Simulation summary

At the HSE06+SOC level, hole transport in Ba₂OBr₂ (Ibam) shows a largest ratio of power factor to scattering time at room temperature of 10 ×10¹⁰ W/(m K² s), a largest ratio of power factor to scattering time at 600 K of 17 ×10¹⁰ W/(m K² s) and a largest ratio of power factor to scattering time at 900 K of 19 ×10¹⁰ W/(m K² s).

At the r2SCAN+SOC level, hole transport in TiFeCoGa (F4̄3m) (remark: The undoped crystal's own electrons and holes change the coefficient by 10 μV/K or more up to 10¹⁹ per cm³ at 300 K, up to 10²⁰ at 600 K and up to 10²⁰ at 900 K, and the second set's often at heavier doping and lower temperature too. Those values hang on the gap, and on giving electrons and holes the same relaxation time. HSE06 gives these bands a gap of 1.01 eV) shows a largest ratio of power factor to scattering time at room temperature of 8.1 ×10¹⁰ W/(m K² s), a largest ratio of power factor to scattering time at 600 K of 17 ×10¹⁰ W/(m K² s) and a largest ratio of power factor to scattering time at 900 K of 24 ×10¹⁰ W/(m K² s).

At the r2SCAN+SOC level, electrons in LaSc(BO3)2 (R-3) (remark: The electrons are so heavy that they may hop rather than move in bands, which the calculation assumes) shows a largest ratio of power factor to scattering time at room temperature of 8.4 ×10¹⁰ W/(m K² s), a largest ratio of power factor to scattering time at 600 K of 6.6 ×10¹⁰ W/(m K² s) and a largest ratio of power factor to scattering time at 900 K of 5.5 ×10¹⁰ W/(m K² s).

At the HSE06+SOC level, hole transport in cubic antiperovskite Ca₃GeO shows a maximum PF/τ at room temperature with a Seebeck coefficient of at least 100 μV/K in magnitude of 4.0 ×10¹⁰ W/(m K² s) and a maximum PF/τ at 600 K with a Seebeck coefficient of at least 100 μV/K in magnitude of 18 ×10¹⁰ W/(m K² s).

According to r2SCAN+SOC, electron carriers in orthorhombic barium orthosilicate has a largest ratio of power factor to scattering time at room temperature of 5.2 ×10¹⁰ W/(m K² s), a largest ratio of power factor to scattering time at 600 K of 20 ×10¹⁰ W/(m K² s) and a largest ratio of power factor to scattering time at 900 K of 36 ×10¹⁰ W/(m K² s).

At the r2SCAN+SOC level, holes in CaInF5 (C2/c) (remark: The holes are so heavy that they may hop rather than move in bands, which the calculation assumes) shows a largest ratio of power factor to scattering time at room temperature of 9.4 ×10¹⁰ W/(m K² s), a largest ratio of power factor to scattering time at 600 K of 11 ×10¹⁰ W/(m K² s) and a largest ratio of power factor to scattering time at 900 K of 11 ×10¹⁰ W/(m K² s).

At the r2SCAN+SOC level, electron carriers in ordered Mg₀.₂₅Cd₀.₇₅Te (I4̄2m) shows a maximum PF/τ at 900 K with a Seebeck coefficient of at least 100 μV/K in magnitude of 6.9 ×10¹⁰ W/(m K² s).

According to HSE06+SOC, hole transport in In₂Se₂S (I4₁md) has a maximum PF/τ at room temperature with a Seebeck coefficient of at least 100 μV/K in magnitude of 14 ×10¹⁰ W/(m K² s).